First-principles data

* unsupported (011) nanosheet comprising 6 cationic layers of orthorhombic Pca21-HfO2, P ∥ c, 3 H2O(ads) per face and 1 H⁺ transferred (+ face → − face) per 37 Å² cell: r2SCAN+rVV10 (remark: not checked against measurements; some molecules are loosely bound and turn easily; sensitive to the arrangement of H; the k-mesh can miss a band edge) IP of the P+ surface 6.49 eV, VBM depth below the vacuum level of the negative polar face 6.69 eV, EA (positive polar face) 1.37 eV, electron affinity (negative polarization face) 1.58 eV, calculated electronic band gap (counting any surface states) 5.11 eV
* unsupported (010) nanosheet comprising 6 cationic layers of orthorhombic Pca21-ZrO2, top and bottom surfaces each with 1 NH replacing oxygen per 27 Å² cell, polar direction c: HSE06 on r2SCAN+rVV10 geometries (remark: not checked against measurements; sensitive to the arrangement of H; the k-mesh can miss a band edge) ionisation potential averaged over the two faces 6.25 eV, electron affinity referenced to the mean vacuum level of the two surfaces 2.47 eV, calculated electronic band gap (counting any surface states) 3.78 eV
* free-standing (010) slab of monoclinic (P21/c) Hf0.5Zr0.5O2 with 6 cation layers, alternating planes of hafnium and zirconium, subjected to a biaxial strain of +1.5%, pristine surfaces: HSE06 on r2SCAN+rVV10 geometries (remark: this method missed its lab check; the k-mesh can miss a band edge) ionisation energy I from bulk Ev (mean of top and bottom faces) 8.84 eV